r²SCAN-L predicts that Y4Nb2Ir8GaSi5 [Cmm2] (far pair) has a DOS within ~0.4 eV of EF of 0.569 states/eV per atom.
rVV10 predicts that the Mo-Ir-Co-Ni compound MoIrCo3Ni3 [P-4m2] has a DOS within ~0.4 eV of EF of 1.371 states/eV per atom, an electron spin polarization in an energy window around EF of -15.11 % and a maximum site-projected spin moment of 1.014 Bohr magnetons.
HISS predicts that Na substituting for Ta in Ta2GaC MAX phase [P63/mmc] (1 in 16) has a DOS within ~0.4 eV of EF of 0.248 states/eV per atom.
WC predicts that CaAgZn4 [F-43m] has a DOS within ~0.4 eV of EF of 0.386 states/eV per atom.
DFT-HSE06 predicts that the Rh-Au-Zn compound Rh2Au3Zn4 [P-3m1] has a DOS within ~0.4 eV of EF of 0.202 states/eV per atom.
DFT-HSE06 predicts that substitutional molybdenum on the iridium site (MoIr) (12-fold site) in iridium silicide Ir3Si [I4/mcm] (1/24 substitution) has a DOS within ~0.4 eV of EF of 0.398 states/eV per atom.
DFT-r2SCAN predicts that Cd4 Pb1 Se1 Te4 [Fmmm] has a DOS within ~0.4 eV of EF of 0.313 states/eV per atom.
r²SCAN+SOC gives a neutral Xe interstitial in Ca2Ir3AuGe4 [P-4m2] (30-atom cell) a DOS within ~0.4 eV of EF of 0.403 states/eV per atom.
DFT (LDA) gives the La-Zn-Ga compound La2ZnGa2 [C2/m] a DOS within ~0.4 eV of EF of 0.755 states/eV per atom.
DFT-r2SCAN gives substitutional lead on the aluminum site (PbAl) (next to 8 Al and 4 W) in W-Ru-Al compound W2RuAl5 [P4/mmm] (1/20 substitution) a DOS within ~0.4 eV of EF of 0.552 states/eV per atom.
DFT-r2SCAN predicts that a neutral Nb interstitial in BaNb5O8 [P4/m] (28-atom cell) has a DOS within ~0.4 eV of EF of 0.240 states/eV per atom.
DFT-HSE06 gives substitutional hafnium on the zirconium site (HfZr) in Zr-Cu-Ga compound ZrCu2Ga [P63/mmc] (1/8 substitution) a DOS within ~0.4 eV of EF of 0.314 states/eV per atom.
DFT-HSE06 gives substitutional indium on the gold site (InAu) (8-fold site) in Ca-Au-Zn-Sn compound Ca2Au3Zn4Sn [C222] (1/9 substitution) a DOS within ~0.4 eV of EF of 0.353 states/eV per atom.
DFT (LDA) gives substitutional gallium on the magnesium site (GaMg) (site 2 of 5) in Mg-In-Sn compound Mg14InSn [P4/mmm] (1/28 substitution) a DOS within ~0.4 eV of EF of 0.368 states/eV per atom.
DFT-r2SCAN predicts that a neutral vacant iron site (VFe) (next to 8 Fe) in Fe-Ir compound Fe3Ir [Fm-3m] (supercell size: 32 atoms) has a DOS within ~0.4 eV of EF of 0.485 states/eV per atom, an electron spin polarization in an energy window around EF of -32.84 %, a total magnetic moment per cell of 74.3 Bohr magnetons and a maximum site-projected spin moment of 3.174 Bohr magnetons.
r²SCAN+rVV10 gives Nb substituting for Zr in ScZrBi [I4/mmm] (1 in 10) a DOS within ~0.4 eV of EF of 0.888 states/eV per atom.